Calculated properties

At the r²SCAN+rVV10 level, Pca2₁ ZrO2 with 12.5% Ti on the cation sites (biaxially strained (0%) (001) film, single Zr28Ti4O64 SQS, coherent polarization reversal, O-crossing path through Pbcm (cation planes traversed)) shows an average anion displacement during polarization switching, measured against the cations of 0.732 Å and a path-averaged effective charge of an anion of -2.03 e. At the DFT (PBEsol) level, perovskite BaTiO3 with 1 Y for Ba and 1 Al for Ti in 8 formula units (one quasi-random cell, stress-free, space group Cm, pseudocubic axes a ≤ b ≤ c) (remark: not checked against measurements; includes local shifts around the defects) shows a site-averaged Ti polar displacement δa of 0.028 Å, a mean polar displacement Δ_Ti along b of 0.028 Å and an average Ti polar off-centering along c of 0.130 Å. At the HISS level, the point defect Mo_i in alpha-Al2O3 (overall spin moment 3 μB when the defect charge is +3, 2 μB when it is +2) (remark: the same atoms are lower as another defect; this method missed its lab check) shows a (3+/2+) level relative to the valence band maximum of 3.58 eV and a (3+/2+) level's depth below the conduction band minimum of 5.87 eV. At the RPBE level, Ar located at the Σ7 (321)[-111] symmetrical tilt grain boundary in body-centred cubic Mo (solute coverage of one atom per 0.93 nm²) (remark: only its sign in r2SCAN was checked against measurements) shows a Rice-Wang embrittlement energy per solute atom, signed negative for embrittlers and positive for cohesion enhancers, solute not redistributed after cleavage of -4.92 eV. According to optB88-vdW//rev-vdW-DF2, the Al(CH3)3–I bond-breaking step Al(CH3)3I* → Al(CH3)3* + I* on Al-terminated D023-ZrAl3(110) (remark: this method puts whole depositions too far uphill; an adsorbate has partly split) has a reaction energy for separately adsorbed reactants and products of -0.55 eV. According to DFT (PBEsol), the band of the Mo-O stretch of O bonded to Ga and Mo (the higher in wavenumber of 2 such; one mode per cell) at the reacting site after the step O-MoO2Cl* + H2O → O-MoO2(OH)* + HCl (earlier: MoO2Cl2 binds at O-H and loses Cl as HCl) on amorphous InGaZnO4 surface with 6.9 OH groups per nm² (1.2 nm² surface cell) (remark: such values missed their lab check in r2SCAN+rVV10; one small patch, and a learned potential made the glass; the product may have lower forms) has a band position (harmonic approximation) of 903 cm⁻¹. According to a mean-field microkinetic model on r²SCAN+rVV10//rev-vdW-DF2 (worse than guessing on published processes), thermal ALD of CuAl on Al/Cu-terminated η2-CuAl(001) (axes b < c < a) from [Cu(Me-amd)]2, then Al(CH3)3, then H2 (doses: 10 Pa for 2 s then 100 Pa for 10 s then 100 Pa for 10 s, with 5 s purges, Me-amd: N,N'-dimethylacetamidinate) (remark: this model missed its lab check; growth from the precursor alone may be false; the precursor already loosens a ligand as it lands; the model has no sink for the precursor's carbon, so any that stays limits growth; saturation is unsure, as dense layers rebuild the surface; self-limited growth, off the film's composition, with solid AlN favoured) has a net Al deposition per ALD cycle at 300 °C of 2.1 atoms/nm² and a net Cu deposition per ALD cycle at 300 °C of 3.1 atoms/nm². According to r²SCAN+rVV10, the reaction F* + H* → HF(g) (recombinative desorption) at an adatom and the nearest rest atom (Si-F and Ge-H) on otherwise clean silicon(111)-2×2 with adatoms (1.54 nm² supercell) (remark: this method missed its lab check on barriers) has an activation energy of 2.53 eV and a backward barrier from the adsorbed products of 0.37 eV. At the rev-vdW-DF2 level, the band of the skeletal bend at CH bonded to two C and Ru (mixed with the antisymmetric Ru-C stretch of CH bonded to two C and Ru; the 3rd highest in wavenumber of 3 such; 2 modes per cell) at the reacting site after the step Ru(EtCp)2 → C14H17Ru* + H* (Ru(EtCp)2 dissociates at a C-H bond of an ethyl's CH3) on Ir(111) + 1/4 ML O (fcc hollows, 2×2) (1.0 nm² surface cell) (remark: such values missed their lab check in r2SCAN+rVV10; the product may have lower forms) shows an intensity-weighted centroid of the harmonic frequencies of 575 cm⁻¹. At the DFT (PBEsol) level, GaN in the flat-layer P6_3/mmc-type hexagonal structure (planarity imposed), 4.17% of cation sites occupied by Dy (fully relaxed Ga46Dy2N48 supercell, one special quasi-random structure) (remark: not checked against measurements) shows an a lattice parameter of 3.339 Å and a cell parameter c of 4.717 Å. At the DD-PBE0 on HSE06 geometries level, the Ti_Ga–Zn_Ga pair in β-Ga2O3 (q = +1, S = 1/2, 4-fold and 6-fold coordinated Ga sites with mean O–Ga distances of 1.84 and 2.00 Å, approximate C1 symmetry) shows a total spin population on the Ga atoms of -0.02 electrons, a total spin population on the O atoms of 1.02 electrons, a total spin population on the Ti atoms of 0.00 electrons and a total spin population on the Zn atoms of 0.00 electrons. At the DFT (PBEsol) level, the band of the Si-O stretch of OH bonded to Si (mixed with the bend of OH bonded to Si; motion of the slab's own bonds; the higher in wavenumber of 2 such; 5 modes per cell) at the reacting site after the step O-MoOCl3* + H → O-MoOCl2* + HCl (earlier: MoOCl4 binds at O-H and loses Cl as HCl) on hydroxylated α-cristobalite SiO2(101) (single silanols, 4.9 OH/nm²) (1.6 nm² surface cell) (remark: such values missed their lab check in r2SCAN+rVV10; the product may have lower forms) shows an intensity-weighted centroid of the harmonic frequencies of 955 cm⁻¹. According to r²SCAN on r²SCAN+rVV10 geometries, a C atom (in a molecule with no bond to the surface; bonded to 2 H, N and C; C-N 1.46 Å, C-C 1.52 Å) of intact adsorbed Ta(NtBu)(NEt2)3 on (0001) surface of β-Si3N4 with NH2 and NH coverages of 6.0 and 6.0 nm⁻² (coverage = 0.67/nm2) has a ground-state Bader charge of C of 0.36 e, a Bader atomic charge q(C) in the core-hole final state, hole charge counted of -0.73 e and an adsorbate Bader electron gain in the core-hole state (overstates charge transfer) of 0.06. At the harmonic transition-state theory on rev-vdW-DF2 level, CHCO* dissociation into CH* and CO* on Rh(100) (remark: this method missed its lab check on barriers) shows a lg(k_fwd/s⁻¹) at 200 °C of 10.0, a lg(k_fwd/s⁻¹) at 300 °C of 10.5, a lg(k_fwd/s⁻¹) at 400 °C of 10.9 and a log10 of the reverse reaction rate per site in s⁻¹ at unit coverages and 300 °C of -0.7. At the ωB97X-D3(BJ) level, the exit-channel complex of the gas-phase HfH(CH3O)3 + SiH4 → HfH2(CH3O)2 + SiH3OCH3 ligand exchange (spin multiplicity 1) shows a Si–O distance (bond formed in the reaction) of 1.72 Å and a Mayer bond order of the Si–O bond formed in the reaction of 0.82. At the r²SCAN+rVV10 level, acetic acid adsorbed on fluorinated anatase TiO2(001), with 4.7 terminal F per nm² (coverage 0.78 per nm², intact) (remark: the real surface's reconstruction is left out) shows a slab deformation energy of 0.88 eV, an adsorbate deformation energy of 0.20 eV, an interaction term of the adsorption energy, with adsorbate and surface in their deformed geometries of -2.53 eV and an E_ads,nl (nonlocal dispersion part of the adsorption energy) of -0.30 eV.